{"formula": "NaI", "sg": "Fm-3m", "case": "(110)-plane biaxial strain: +2.4%, cell clamped out of plane", "xc": "DFT-LDA", "energy relative to the unstrained cell [meV/atom]": 5.449, "mean in-plane stress, positive in tension [GPa]": 1.118}
{"formula": "In4TeSeS2", "case": "free-standing 2D crystal, uniaxially strained in-plane by +2%, normal to a shortest lattice vector, remaining dimensions unchanged", "xc": "DFT (r2SCAN)", "remark": "doubtful", "ionization energy [eV]": 6.16}